First-principles data

CaTiGeO5 (C2/c), Ta substituting for Ti, 1 in 4 / PBEsol+U / calculated largest Eg near the Fermi energy 2.575 eV / calculated energy gap between occupied and unoccupied states 0.517 eV
β-Zn₂V₂O₇, point defect Co(V), with 16.7% cobalt / GGA-PBEsol / net spin magnetisation per cell 3.999 Bohr magnetons / largest local magnetic moment (spin contribution) 2.312 Bohr magnetons